Computed values

Compound, Symmetry, Functional, Result
RhW, Pmma, DFT-r2SCAN, lattice constant a 4.425 Å; lattice constant b 2.741 Å; lattice constant c 4.820 Å; density 16.29 g/cm³; mean distance to the nearest neighbour 2.705 Å; shortest distance from Rh to its first shell of neighbours 2.705 Å
PdAg2Mg6, P-3m1, DFT (LDA), density of states within about 0.2 eV of the Fermi level 0.307 states/eV per atom